First-principles data

HSE06 on r2SCAN geometries run on non-crystalline In–Ga–Zn oxide with [In]:[Ga]:[Zn] = 3:1:2, O atom (bonded to 3 In and 1 Zn at 2.08 to 2.32 Å), defect-free, quenched sample 7 (remark: such values missed their lab check; a learned potential made the glass) finished: C_Q (e²qQ/h) of ¹⁷O = -3.43 MHz
r2SCAN-D4/SMD//B3LYP-D4 run on aqueous cleavage of the Si-O bond of Si(OSi(OH)3)2F-OSi(OH)3 (a cluster model of SiO2) by F⁻, 3 further explicit waters, etchant at 1 mol/L, associative path (remark: this method missed its lab check; the change with temperature is unreliable) finished: log10 k (Eyring, per bond, k in s⁻¹, 80 °C, 1 M etchant) = 2.0
ωB97M-V//r2SCAN+rVV10 run on CHF3/β-Si3N4(0001) with 6.0 OH and 6.0 NH per nm², coverage 0.67 per nm², intact (remark: not checked against measurements; the surface is metastable, as it has a lower form) finished: adsorption energy, defined as E(adsorbate/surface) − E(surface) − E(free adsorbate) = -0.34 eV
HSE06 run on an N vacancy near the interface of Si3N4 on Si(001), 2.1 Å into the amorphous Si3N4 from interface 1, at a site bonded to 3 Si, Fermi level at the VBM of Si, against N2 molecules (remark: one site in one model; not checked against measurements) finished: defect formation energy in charge state +1 = 3.20 eV, defect formation energy in charge state 0 = 3.79 eV, defect formation energy in charge state -1 = 5.14 eV
PBEsol on r2SCAN+rVV10 geometries run on isolated slab of 10 cation layers cut parallel to the (010) plane of β-Ga2O3 (space group C2/m), indexed on a 12.2 × 3.0 × 5.8 Å cell, with 2 NH3 taken up on each face per 69 Å² cell (remark: not checked against measurements; sensitive to the arrangement of H) finished: unsigned vacuum potential jump ΔV_vac between opposite faces = 0.00 eV
rev-vdW-DF2//r2SCAN+rVV10 run on clean (0001) facet of Ru, reaction Ru(EtCp)2 → C14H17Ru* + H* (by C-H scission; Ru(EtCp)2 = bis(ethylcyclopentadienyl)ruthenium) at a full inhibitor layer of 1,2,4-triazole (bound by triazole → C2H3N3*; 3.8 per nm²), 1.57 nm² cell (remark: not checked against measurements; the inhibitors move aside, over an unknown barrier) finished: adsorbed-product state energy with respect to the isolated reactants = -0.05 eV
rev-vdW-DF2 run on Al(CH3)ClI on the Al-terminated (001) surface of θ-phase CuAl2 (remark: this method missed its lab check) finished: energy of adsorption (negative = exothermic) = -1.81 eV, reaction energy of formation from solid aluminum and the gases CH4, HCl, HI and H2 = -3.22 eV
r2SCAN+rVV10 run on bare Pt(111), reaction [C5H14NSi]* + MoO2Cl2 → Cl* + [C5H14NSi]MoO2Cl* at a full inhibitor layer of (dimethylamino)trimethylsilane (bound by SiMe3(NMe2) → SiC5H14N* + ½ H2; 1.8 per nm²), 1.67 nm² cell (remark: not checked against measurements) finished: adsorbed-product state energy with respect to the isolated reactants = -1.02 eV
optB88-vdW//rev-vdW-DF2 run on MoO2F(ads) → MoO2(ads) + F(ads) on Mo(110) at a C precoverage of 7.1 nm⁻², 1.12 nm² cell (remark: this method puts whole depositions too far uphill; the surface itself rearranges; the layer rearranges into a higher form than its reference, and a lower one may exist; the layer has a lower arrangement that the search missed; the search may have missed a lower arrangement of the layer; may include a further rebuilding of the surface) finished: ΔE of reaction with adsorbates at infinite separation = -0.98 eV
rev-vdW-DF2//r2SCAN+rVV10 run on amorphous SiO2 surface bearing 4.1 OH groups per nm², reaction C4H7O2* + H* → C3H8 + CO2* at a full inhibitor layer of butanoic acid (bound by nPrCOOH + OH* → C4H7O2* + H2O; 3.4 per nm²), 1.45 nm² cell (remark: r2SCAN+rVV10 missed its lab check on layers' densities and losses; a higher saddle may lie on the way; one patch of a glass that a learned potential made; the slab has a lower form) finished: ΔE‡ = 3.42 eV
HSE06 run on O-site F dopant in amorphous InGaZnO (In/Ga/Zn = 4/1/1), at an O site originally bonded to In at 2.08 Å, In at 2.12 Å, In at 2.13 Å (remark: a learned potential made the glass; not checked against measurements; one site in one model) finished: reaction energy for filling the oxygen vacancy with ½F2 (charge state 0 → +1, Fermi level at the CBM, negative if favorable) = -4.66 eV, reaction energy for filling the oxygen vacancy with ½F2 (charge state +2 → +1, Fermi level at the CBM, negative if favorable) = -4.24 eV
r2SCAN+rVV10 run on (11-20) facet of α-AlF3, reaction Al(acac)2* + F* + Sn(acac)2(g) → Al(acac)3* + SnF(acac)(g) at a top Al atom (originally bonded to 5 F), 1.39 nm² cell (remark: not checked against measurements; a state may be metastable) finished: ΔE_uptake of the ligand = 0.10 eV
PBEsol on rescaled r2SCAN geometries run on Cu3Al (Pmmn), free-standing 0.21 nm thick (100) film, with the a axis shorter than b, 1 atomic layer (remark: not checked against measurements) finished: formation energy per atom relative to the parent bulk crystal at 0 K = 0.978 eV per atom, excess energy per unit nominal surface area at 0 K = 1.37 J/m^2
r2SCAN molecular dynamics run on F-passivated 2×1 Si(100) surface with each dimer atom capped by a single F, one impact of a neutral 35 eV Ar atom, incident along the normal, aimed at a point 0.1 Å from the highest Si atom, on a line that passes 0.59 Å from F 1.5 Å above the top and 0.10 Å from Si at the top, slab at 0 K, depths below the host's highest atom, negative above it (remark: one trajectory, not a mean) finished: kinetic energy of the substrate at t = 33.1 fs = 21.98 eV, kinetic energy of the substrate at t = 45.2 fs = 22.77 eV, kinetic energy of the substrate at t = 70.8 fs = 13.64 eV, kinetic energy of the substrate at t = 111.2 fs = 11.91 eV, kinetic energy of the substrate at t = 186.1 fs = 9.28 eV, kinetic energy of the substrate at t = 216.1 fs = 10.85 eV
HSE06 (partly with r2SCAN force constants) + T-matrix and Boltzmann transport run on cubic BN, substitutional H impurity at the N site, charge +1, 1 unpaired electron, no free-carrier scattering, 1e20 defects/cm³ (remark: the same calculation in r2SCAN missed its lab check on dopants that give free carriers; the defect's scattering is probably a little low; leaves out scattering by the defect's spin or reorientation; from a small supercell, whose images affect the defect strongly) finished: phonon thermal conductivity at 300 K with defect-induced force-constant changes but no mass difference = 288 W/m-K
HISS run on Cl-decorated O vacancy near the interface of amorphous HfO2 on amorphous In2O3, 5.4 Å into the amorphous HfO2 from interface 1 (remark: one site in one model; a nearby site is lower; a lower state of another sort isn't counted; a lower structure may be missing; not checked against measurements) finished: energy gain on capture of a free Cl atom (positive if bound), Fermi level at the a-In2O3 valence band maximum = 0.75 eV, dissociation energy for release of a free Cl atom, EF at midgap of a-In2O3 = 2.23 eV, energy required to remove the Cl atom to a free atom, with the Fermi level at the CBM of amorphous In2O3 = 3.71 eV
PBE0-D3(BJ)//ωB97X-D3(BJ) run on gas-phase electron-impact dissociative ionization La(SiH3)Cl2 + e⁻ → SiH3⁺ + LaCl2 + 2e⁻ (remark: not checked against measurements) finished: thermochemical threshold at 0 K = 10.54 eV
TASK run on O vacancy near the SiO2/4H-SiC(1-100) interface, 1.2 Å into the amorphous SiO2 from interface 2, at a site bonded to 2 Si (remark: one site in one model; a metastable level in HSE06; the defect moves or rebonds away from this site; the same calculation in HSE06 missed its lab check) finished: trap energy ET − EV for the 0/-1 transition, with EV of 4H-SiC = 2.15 eV, trap energy ET − EV for the -1/-2 transition, with EV of 4H-SiC = 2.00 eV
transition-state theory on rev-vdW-DF2//r2SCAN+rVV10 (no better than guessing on published processes) run on clean Mo(110) vs. a-Si3N4 bearing 4.3 NH2/nm² and 4.3 NH/nm², initial uptake of MoCl5 after the inhibitor butanal (100 Pa; a layer with a one-molecule gap in each cell wherever it stays), precursor at 10 Pa (remark: this method missed its lab check on sticking probabilities; first steps on ideal surfaces, not a film's selectivity; one patch of a glass that a learned potential made; the limits are for a further step that takes 1 s or no time; the slab has a lower form; this approach missed its lab check on selectivity; uptake on Mo(110) is rough; uptake on Si3N4 may be too high) finished: lower bound on log10 of the ratio of uptake rates, Mo(110) to Si3N4, at 250 °C = -5.7, lower bound on log10 of the ratio of uptake rates, Mo(110) to Si3N4, at 400 °C = -4.9, lower bound on log10 of the ratio of uptake rates, Mo(110) to Si3N4, at 550 °C = -6.1, log10(uptake rate on Mo(110) / uptake rate on Si3N4) at 250 °C, upper limit = 0.0, log10(uptake rate on Mo(110) / uptake rate on Si3N4) at 400 °C, upper limit = 0.5, log10(uptake rate on Mo(110) / uptake rate on Si3N4) at 550 °C, upper limit = 1.2
rev-vdW-DF2 run on conversion of Ti(CH3CH(CH2)CH3)Cl3* + H* to TiCl3* + CH3CH(CH3)CH3* over the Al-terminated (110) surface of Al3Ti (remark: this method puts whole depositions too far uphill) finished: ΔE of reaction with adsorbates at infinite separation = -0.28 eV
B2GP-PLYP-D3(BJ)//ωB97X-D3(BJ) run on dissociative electron capture by gaseous SeOF3 to give SeOF2 + F⁻ (remark: not checked against measurements) finished: thermochemical threshold at 0 K = -2.62 eV
HSE06 (relaxed in HSE06) run on O-site F dopant in amorphous InGaZnO (In/Ga/Zn = 2/2/1), at an O site originally bonded to Ga at 1.86 Å, In at 2.09 Å, In at 2.23 Å, Fermi level at the conduction band minimum, against ½F2 and ½O2 (remark: a learned potential made the glass; not checked against measurements; one site in one model) finished: formation energy in charge state +1 = -1.02 eV, formation energy in charge state -1 = 0.28 eV
ωB97X-D3(BJ) run on product complex of the gas-phase reaction Hf(CH3O)(MeCp)2(CH3) + Si(OH)(NH2)3 → Hf(OSi(NH2)3)(MeCp)2(CH3) + CH3OH, singlet; second reactant: a molecular model of a silanol on nitride; surface modeled: silicon nitride finished: Hf-O internuclear distance for the bond broken in going from reactants to products = 4.10 Å, hafnium-oxygen bond order from Mayer analysis for the bond that the reaction breaks = 0.00, H-O internuclear distance for the bond broken in going from reactants to products = 2.96 Å, hydrogen-oxygen bond order from Mayer analysis for the bond that the reaction breaks = 0.00, r_Hf–O (bond formed during the reaction) = 1.97 Å, MBO(Hf–O) for the bond formed during the reaction = 0.93
PBEsol on r2SCAN+rVV10 geometries run on free-standing (210) slab of antipolar orthorhombic (Pbca) ZrO2 with 7 cation layers, indexed on a 10.1 × 5.3 × 5.1 Å cell, bare (remark: not checked against measurements) finished: surface energy per unit area (mean of both faces) = 1.61 J/m^2, energy difference E − Em (m: bulk monoclinic P21/c phase) = 571.4 meV per cation, energy of the parent bulk crystal relative to the bulk monoclinic (P21/c) phase = 41.0 meV per cation, unsigned vacuum potential jump ΔV_vac between opposite faces = 0.13 eV
r2SCAN-D4//ωB97X-D3(BJ) run on the gas-phase dissociation AlFCl → AlF + Cl (remark: not checked against measurements) finished: BDE(0 K) = 3.23 eV
optB86b-vdW on r2SCAN geometries run on Mo2C (Pbcn), Ni on C's site, rich limits set by the pure elements or spontaneous vacancies, ignoring other compounds (remark: not checked against measurements) finished: solution energy of Ni under Mo-rich conditions, relative to bulk Ni = 3.24 eV, solution energy of Ni under C-rich conditions, relative to bulk Ni = 3.79 eV
PBEsol run on theta-TaN (P-6m2), Si on N's site (remark: not checked against measurements) finished: lowest principal elastic dipole moment (positive sign: defect expands the lattice) = 25.7 eV, second-largest principal component of the elastic dipole tensor (positive if the defect expands the lattice) = 25.7 eV, highest principal component of the elastic dipole tensor, P_max (positive for expansion of the host) = 28.4 eV
HSE06 (relaxed in HSE06) run on an O vacancy in amorphous In-Zn oxide (In:Zn = 1:2), Fermi level at the conduction band minimum, against ½O2 (remark: a learned potential made the glass; not checked against measurements) finished: σ over samples of min E_f + Em (long-range), charge +2 = 0.33 eV
HISS run on interstitial F in amorphous InGaZnO4, at a site where it rests at charge -1 as a fluoride ion, with F bonded to In at 2.12 Å, Zn at 2.23 Å, In at 2.28 Å, Fermi level at the conduction band minimum, against ½F2 (remark: a learned potential made the glass; not checked against measurements; one site in one model; includes a lasting rearrangement of the glass) finished: formation energy in charge state -1 = -4.01 eV
r2SCAN+rVV10 run on a free-standing (001) film of 5 cation layers cut from monoclinic (P21/c) Hf0.5Zr0.5O2, Hf and Zr in alternate planes, bare (remark: not checked against measurements; the k-mesh can miss a band edge) finished: EEA from the bulk CB edge on the high-vacuum-level side of the film = 3.40 eV, electron affinity measured from the bulk EC to the lower of the two surface vacuum levels = 3.34 eV
r2SCAN run on wurtzite AlN (P63mc), H interstitial defect, charge +1, atom: N with 1 H at 1.01 Å and 3 Al at 1.90 Å, 1.0 Å from the defect finished: ground-state Bader charge of N = -1.95 e, defect-induced change in the Bader charge on nitrogen = 0.45 e
RPBE on rescaled r2SCAN geometries run on Ir (Fm-3m), free-standing 0.19 nm thick (100) film, 1 atomic layer (remark: the relaxation wasn't fully converged; functionals differ widely on its moments) finished: maximum atomic magnetic moment = 1.49 μB, sum of local magnetic moments per 1-atom cell = 1.49 μB